DFT results

r²SCAN run on O-deficient site (V_O) with 2 H added, close to the a-HfO2/a-InGaZnO4 interface, 2.0 Å deep in a-InGaZnO4, measured from interface 2 (remark: one site in one model; a nearby site is lower; a lower state of another sort isn't counted; a lower structure may be missing; the passivant doesn't stay bonded at the defect; not checked against measurements) finished: binding energy (positive if bound) relative to 2 separate atoms of interstitial H 5.8 Å into the amorphous InGaZnO4 (Fermi level at the VBM of amorphous InGaZnO4) = -1.06 eV, binding energy (positive if bound) relative to 2 separate atoms of interstitial H 5.8 Å into the amorphous InGaZnO4 (Fermi level at mid-gap of amorphous InGaZnO4) = -1.06 eV, binding energy (positive if bound) relative to 2 separate atoms of interstitial H 5.8 Å into the amorphous InGaZnO4 (Fermi level at the CBM of amorphous InGaZnO4) = -1.06 eV